crystal, symmetry, case, functional, remark, work function [eV]
tetragonal TiZn5Zr4 (110) surface, P4/mmm, 4.6 Å film, HSE06, -, 4.10
orthorhombic PRhTa (001) surface, Pnma, 3.6 Å film, r2SCAN, -, 3.99
Ti2Nb5Mo, I4/mmm, "(100) surface, 4.6 Å film", rev-vdW-DF2, -, 4.67
monoclinic Nb2O6Y (010) surface, C2/m, 7.6 Å film, PBEsol, -, 3.47
orthorhombic Pd3Sb2 (010) surface, Ibam, 5.4 Å film, HSE06, -, 4.27
Mo2O3, -, "slab cut parallel to the (10-11) plane, about 10 Å thick", BEEF-vdW, -, 4.18
tetragonal CaLaS2 (110) surface, P4/mmm, 11.5 Å film, r2SCAN, -, 1.81
cubic Ba6PdSr2 (111) surface, Fm-3m, 21.6 Å film, HISS, doubtful, 2.33
trigonal AuCoIn (11-20) surface, P3m1, 4.4 Å film, HSE06, -, 4.36
orthorhombic BiCuO3 (100) surface, Pnma, 13.2 Å film, PBEsol, -, 5.20
MoNiB2, -, "(001) film, about 13 Å thick (on the ordered crystal's own axes), with Pt for the outermost Ni", TM, -, 5.05
orthorhombic B2Ir3 (010) surface, Fdd2, 6.0 Å film, BEEF-vdW, -, 5.40
tetragonal AgRuTi4 (110) surface, P4/mmm, 8.5 Å film, mBEEF, -, 4.08
Ti2RhNiSb2, R3m, "(11-20) surface, 6.3 Å film", HSE06, -, 4.10
orthorhombic TiV5 (100) surface, Cmmm, 6.4 Å film, HSE06, -, 5.00
monoclinic BiSc6Se3 (100) surface, P21/m, 10.0 Å film, r2SCAN, -, 3.01
tetragonal Ni4S (001) surface, P-421c, 7.5 Å film, PBEsol, -, 4.57
AgPdSn2, -, "slab cut parallel to the (11-20) plane, about 10 Å thick, with Bi for the outermost Sn", LDA, -, 4.59
CaRuRhC2, I-4m2, "(100) surface, 7.4 Å film", SOGGA, -, 4.53
Sr2IrAuIn4, Amm2, "(010) surface, 11.2 Å film", LDA, -, 3.31
CrPdAs, Pnma, "(001) surface, 15.1 Å film", r2SCAN, -, 4.52
cubic Nb2TiV (110) surface, F-43m, 9.0 Å film, BEEF-vdW, doubtful, 4.52
Al2NbTa2, -, "slab cut parallel to the (100) plane, about 14 Å thick (on the ordered crystal's own axes), with Ga for the outermost Al", r2SCAN, -, 4.41
trigonal Au3CuIn2Sn3 (11-20) surface, P3m1, 9.2 Å film, HSE06, -, 4.35